Simulation summary

We ran r2SCAN on AsAu2Cs3PRb (Pm, #6) and found that its average nearest-neighbor distance at the 15-coordinate Rb site is 3.968 angstrom.